Simulation summary

Within TM, Ge3Si2 in R-3m is found to have a theoretical band gap E$_{g}$ of 0.4 eV. In the lab, Si0.4Ge0.6 (alloy, amorphous) shows an optical gap of 1.53 eV (film, hydrogenated (about 10 at.% H), E04 gap (absorption 10^4 cm-1), photothermal deflection spectroscopy).
SrMgAlNbO$_{6}$ in F$\bar{4}$3m, cubic was studied in SevenNet-0 (machine-learned potential), where its enthalpy of formation equals -2.7 eV/atom.